DFT results

Compound & System & Method & Remark & Result \\
\hline
isolated system of one neutral potassium atom and one neutral titanium atom & lowest electronic state found, head-on collision, by centre-of-mass energy & scalar-relativistic Hartree-Fock & not checked against measurements & distance of closest approach at 3 eV 2.161 angstrom; distance of closest approach at 10 eV 1.669 angstrom; distance of closest approach at 30 eV 1.326 angstrom; distance of closest approach at 100 eV 0.971 angstrom; distance of closest approach at 300 eV 0.720 angstrom; distance of closest approach at 1000 eV 0.4805 angstrom \\
isolated system of one neutral sulfur atom and one neutral thallium atom & lowest electronic state found, head-on collision, by centre-of-mass energy & scalar-relativistic MP2 & not checked against measurements; lacks spin-orbit coupling, which matters here & distance of closest approach at 1 eV 1.813 angstrom; distance of closest approach at 3 eV 1.734 angstrom; distance of closest approach at 10 eV 1.575 angstrom; distance of closest approach at 30 eV 1.361 angstrom; distance of closest approach at 100 eV 1.086 angstrom \\
isolated system of one neutral manganese atom and one neutral iridium atom & lowest electronic state found, head-on collision, by centre-of-mass energy & scalar-relativistic MP2 & not checked against measurements; lacks spin-orbit coupling, which matters here & distance of closest approach at 30 eV 1.278 angstrom; distance of closest approach at 100 eV 1.062 angstrom \\
isolated system of one neutral selenium atom and one neutral xenon atom & lowest electronic state found, head-on collision, by centre-of-mass energy & scalar-relativistic ωB97M-V & not checked against measurements & distance of closest approach at 1 eV 2.353 angstrom; distance of closest approach at 3 eV 2.075 angstrom; distance of closest approach at 10 eV 1.796 angstrom; distance of closest approach at 30 eV 1.527 angstrom; distance of closest approach at 100 eV 1.211 angstrom; distance of closest approach at 300 eV 0.934 angstrom \\
isolated system of one neutral nickel atom and one neutral lanthanum atom & lowest electronic state found, head-on collision, by centre-of-mass energy & scalar-relativistic CCSD(T) & not checked against measurements & distance of closest approach at 3000 eV 0.4556 angstrom \\
isolated system of one neutral aluminum atom and one neutral antimony atom & lowest electronic state found, head-on collision, by centre-of-mass energy & scalar-relativistic LDA & not checked against measurements & distance of closest approach at 1000 eV 0.539 angstrom \\
an isolated pair of neutral Zn and Au atoms & lowest electronic state found, head-on collision, by centre-of-mass energy & scalar-relativistic r²SCAN & not checked against measurements & distance of closest approach at 1000 eV 0.667 angstrom; distance of closest approach at 3000 eV 0.4925 angstrom \\
isolated system of one neutral manganese atom and one neutral copper atom & lowest electronic state found, head-on collision, by centre-of-mass energy & scalar-relativistic r²SCAN & not checked against measurements & distance of closest approach at 1000 eV 0.523 angstrom; distance of closest approach at 3000 eV 0.3696 angstrom \\
isolated system of one neutral sodium atom and one neutral aluminum atom & lowest electronic state found, head-on collision, by centre-of-mass energy & scalar-relativistic CCSD(T) & not checked against measurements & distance of closest approach at 1 eV 2.106 angstrom; distance of closest approach at 3 eV 1.803 angstrom; distance of closest approach at 10 eV 1.368 angstrom; distance of closest approach at 30 eV 1.048 angstrom; distance of closest approach at 100 eV 0.787 angstrom; distance of closest approach at 300 eV 0.568 angstrom \\
an isolated pair of neutral V and Cu atoms & lowest electronic state found, head-on collision, by centre-of-mass energy & scalar-relativistic LDA & not checked against measurements & distance of closest approach at 1 eV 1.638 angstrom; distance of closest approach at 3 eV 1.540 angstrom; distance of closest approach at 10 eV 1.363 angstrom; distance of closest approach at 30 eV 1.164 angstrom; distance of closest approach at 100 eV 0.929 angstrom; distance of closest approach at 300 eV 0.713 angstrom \\
isolated system of one neutral bromine atom and one neutral rhodium atom & lowest electronic state found, head-on collision, by centre-of-mass energy & scalar-relativistic MP2 & not checked against measurements & distance of closest approach at 1 eV 1.766 angstrom; distance of closest approach at 3 eV 1.694 angstrom; distance of closest approach at 10 eV 1.548 angstrom; distance of closest approach at 30 eV 1.358 angstrom; distance of closest approach at 100 eV 1.118 angstrom; distance of closest approach at 300 eV 0.891 angstrom \\
isolated system of one neutral argon atom and one neutral bromine atom & lowest electronic state found, head-on collision, by centre-of-mass energy & scalar-relativistic Hartree-Fock & not checked against measurements & distance of closest approach at 1000 eV 0.533 angstrom; distance of closest approach at 3000 eV 0.3582 angstrom \\
isolated system of one neutral aluminum atom and one neutral sulfur atom & lowest electronic state found, head-on collision, by centre-of-mass energy & scalar-relativistic PBE0 & not checked against measurements & distance of closest approach at 1 eV 1.552 angstrom; distance of closest approach at 3 eV 1.496 angstrom; distance of closest approach at 10 eV 1.362 angstrom; distance of closest approach at 30 eV 1.154 angstrom; distance of closest approach at 100 eV 0.850 angstrom; distance of closest approach at 300 eV 0.612 angstrom \\
an isolated pair of neutral P and Au atoms & lowest electronic state found, head-on collision, by centre-of-mass energy & scalar-relativistic MP2 & not checked against measurements & distance of closest approach at 1000 eV 0.588 angstrom \\
isolated system of one neutral krypton atom and one neutral lanthanum atom & lowest electronic state found, head-on collision, by centre-of-mass energy & scalar-relativistic Hartree-Fock & not checked against measurements & distance of closest approach at 1 eV 2.774 angstrom; distance of closest approach at 3 eV 2.409 angstrom; distance of closest approach at 10 eV 2.008 angstrom; distance of closest approach at 30 eV 1.652 angstrom; distance of closest approach at 100 eV 1.283 angstrom; distance of closest approach at 300 eV 0.967 angstrom \\
isolated system of one neutral nickel atom and one neutral niobium atom & lowest electronic state found, head-on collision, by centre-of-mass energy & scalar-relativistic MP2 & not checked against measurements; less sure, as one determinant describes the pair poorly & distance of closest approach at 100 eV 1.007 angstrom; distance of closest approach at 300 eV 0.801 angstrom \\
an isolated pair of neutral F and Nb atoms & lowest electronic state found, head-on collision, by centre-of-mass energy & scalar-relativistic r²SCAN & not checked against measurements & distance of closest approach at 1 eV 1.393 angstrom; distance of closest approach at 3 eV 1.348 angstrom; distance of closest approach at 10 eV 1.239 angstrom; distance of closest approach at 30 eV 1.074 angstrom; distance of closest approach at 100 eV 0.853 angstrom; distance of closest approach at 300 eV 0.659 angstrom \\
isolated system of one neutral indium atom and one neutral iodine atom & lowest electronic state found, head-on collision, by centre-of-mass energy & scalar-relativistic r²SCAN & not checked against measurements & distance of closest approach at 1 eV 2.051 angstrom; distance of closest approach at 3 eV 1.967 angstrom; distance of closest approach at 10 eV 1.787 angstrom; distance of closest approach at 30 eV 1.546 angstrom; distance of closest approach at 100 eV 1.252 angstrom; distance of closest approach at 300 eV 1.000 angstrom \\
an isolated pair of neutral Pt and Au atoms & lowest electronic state found, head-on collision, by centre-of-mass energy & scalar-relativistic MP2 & not checked against measurements & distance of closest approach at 300 eV 1.031 angstrom \\
an isolated pair of neutral Sc and W atoms & lowest electronic state found, head-on collision, by centre-of-mass energy & scalar-relativistic PBE0 & not checked against measurements & distance of closest approach at 300 eV 0.839 angstrom; distance of closest approach at 1000 eV 0.617 angstrom; distance of closest approach at 3000 eV 0.440 angstrom \\
isolated system of one neutral cadmium atom and one neutral tellurium atom & lowest electronic state found, head-on collision, by centre-of-mass energy & scalar-relativistic MP2 & not checked against measurements & distance of closest approach at 1 eV 2.084 angstrom; distance of closest approach at 3 eV 1.955 angstrom; distance of closest approach at 10 eV 1.741 angstrom; distance of closest approach at 30 eV 1.504 angstrom; distance of closest approach at 100 eV 1.231 angstrom \\
an isolated pair of neutral Mn and Ru atoms & lowest electronic state found, head-on collision, by centre-of-mass energy & scalar-relativistic CCSD(T) & not checked against measurements & distance of closest approach at 1 eV 1.753 angstrom; distance of closest approach at 30 eV 1.224 angstrom; distance of closest approach at 100 eV 1.003 angstrom; distance of closest approach at 300 eV 0.799 angstrom; distance of closest approach at 3000 eV 0.4174 angstrom \\
isolated system of one neutral chromium atom and one neutral rhodium atom & lowest electronic state found, head-on collision, by centre-of-mass energy & scalar-relativistic LDA & not checked against measurements & distance of closest approach at 1 eV 1.532 angstrom; distance of closest approach at 3 eV 1.480 angstrom; distance of closest approach at 10 eV 1.368 angstrom; distance of closest approach at 30 eV 1.214 angstrom; distance of closest approach at 100 eV 1.003 angstrom; distance of closest approach at 300 eV 0.799 angstrom \\
isolated system of one neutral fluorine atom and one neutral barium atom & lowest electronic state found, head-on collision, by centre-of-mass energy & scalar-relativistic CCSD(T) & not checked against measurements & distance of closest approach at 1 eV 1.535 angstrom; distance of closest approach at 3 eV 1.480 angstrom; distance of closest approach at 10 eV 1.349 angstrom; distance of closest approach at 30 eV 1.168 angstrom; distance of closest approach at 100 eV 0.944 angstrom; distance of closest approach at 300 eV 0.729 angstrom \\
isolated system of one neutral tin atom and one neutral tellurium atom & lowest electronic state found, head-on collision, by centre-of-mass energy & scalar-relativistic ωB97M-V & not checked against measurements & distance of closest approach at 1000 eV 0.736 angstrom; distance of closest approach at 3000 eV 0.531 angstrom \\
isolated system of one neutral copper atom and one neutral arsenic atom & lowest electronic state found, head-on collision, by centre-of-mass energy & scalar-relativistic PBE0 & not checked against measurements & distance of closest approach at 1 eV 1.708 angstrom; distance of closest approach at 3 eV 1.619 angstrom; distance of closest approach at 10 eV 1.447 angstrom; distance of closest approach at 30 eV 1.239 angstrom; distance of closest approach at 100 eV 0.997 angstrom; distance of closest approach at 300 eV 0.791 angstrom \\
isolated system of one neutral fluorine atom and one neutral aluminum atom & lowest electronic state found, head-on collision, by centre-of-mass energy & scalar-relativistic r²SCAN & not checked against measurements & distance of closest approach at 1 eV 1.195 angstrom; distance of closest approach at 3 eV 1.162 angstrom; distance of closest approach at 10 eV 1.079 angstrom; distance of closest approach at 30 eV 0.948 angstrom; distance of closest approach at 100 eV 0.745 angstrom; distance of closest approach at 300 eV 0.505 angstrom \\
isolated system of one neutral niobium atom and one neutral rhodium atom & lowest electronic state found, head-on collision, by centre-of-mass energy & scalar-relativistic PBE0 & not checked against measurements & distance of closest approach at 1000 eV 0.679 angstrom; distance of closest approach at 3000 eV 0.481 angstrom \\
an isolated pair of neutral O and Se atoms & lowest electronic state found, head-on collision, by centre-of-mass energy & scalar-relativistic LDA & not checked against measurements & distance of closest approach at 1000 eV 0.4083 angstrom; distance of closest approach at 3000 eV 0.2633 angstrom \\
isolated system of one neutral palladium atom and one neutral bismuth atom & lowest electronic state found, head-on collision, by centre-of-mass energy & scalar-relativistic PBE0 & not checked against measurements; lacks spin-orbit coupling, which matters here & distance of closest approach at 1 eV 2.044 angstrom; distance of closest approach at 3 eV 1.939 angstrom; distance of closest approach at 10 eV 1.758 angstrom; distance of closest approach at 30 eV 1.540 angstrom; distance of closest approach at 100 eV 1.274 angstrom \\
isolated system of one neutral oxygen atom and one neutral calcium atom & lowest electronic state found, head-on collision, by centre-of-mass energy & scalar-relativistic LDA & not checked against measurements & distance of closest approach at 1000 eV 0.3534 angstrom; distance of closest approach at 3000 eV 0.2171 angstrom \\
isolated system of one neutral helium atom and one neutral manganese atom & lowest electronic state found, head-on collision, by centre-of-mass energy & scalar-relativistic Hartree-Fock & not checked against measurements & distance of closest approach at 1 eV 1.952 angstrom; distance of closest approach at 3 eV 1.464 angstrom; distance of closest approach at 10 eV 1.107 angstrom; distance of closest approach at 30 eV 0.824 angstrom; distance of closest approach at 100 eV 0.547 angstrom; distance of closest approach at 300 eV 0.367 angstrom \\